DFT results

With r2SCAN+rVV10, we obtain for an unsupported 2-cation-layer Hf$_{0.5}$Zr$_{0.5}$O$_{2}$ (001) slab cleaved from the monoclinic P21/c phase (ordering: alternating Hf/Zr planes, in-plane lattice: relaxed, areas: as cut, adsorbates: none) (remark: not checked against measurements; the film left that phase as it relaxed, and what it became depends on the search) a surface excess energy per unit area relative to the parent crystal, averaged over both sides of 1.063 J/m^2, an energy with respect to the bulk monoclinic (P21/c) phase of 883.1 meV per cation and a magnitude of the vacuum-level step across the film of 0.00 eV. Calculations on a freestanding ZrO$_{2}$ membrane with (101) faces and 8 cation layers, derived from the polar oIII polymorph (Pca2_1) (c is the polar axis, NH on O sites at 3 per 37 Å² on each surface, faces assigned from the as-cleaved polarization) with HSE06 on r2SCAN+rVV10 geometries (remark: not checked against measurements; the film left that phase as it relaxed, and what it became depends on the search) yield a surface excess energy per unit area, averaged over the top and bottom surfaces and referenced to the crystal and free NH$_{3}$ and H$_{2}$O at 0 K of 2.785 J/m^2, an energy above the monoclinic bulk (space group P21/c), with NH$_{3}$ and H$_{2}$O referenced to the free molecules at 0 K of 868.4 meV per cation and a formation energy per NH replacing one O of the pristine slab, using NH$_{3}$ and producing H$_{2}$O (negative if favorable) of 0.777 eV. Calculations on a freestanding HfO$_{2}$ membrane with (001) faces and 6 cation layers, derived from the polar oIII polymorph (Pca2_1) (polar axis: c, substitution: O → 2 F, substitutions per face per cell: 1, cell area: 26 Å², face labels: by as-cut polarization) with PBEsol on r2SCAN+rVV10 geometries (remark: not checked against measurements; the film left that phase as it relaxed, and what it became depends on the search) yield a surface excess energy per unit area, averaged over the top and bottom surfaces and referenced to the crystal and free HF and H$_{2}$O at 0 K of 0.056 J/m^2, an energy above the monoclinic bulk (space group P21/c), with HF and H$_{2}$O referenced to the free molecules at 0 K of 75.2 meV per cation and an E$_{vac}$(P+ face) − E$_{vac}$(P− face) of -0.14 eV.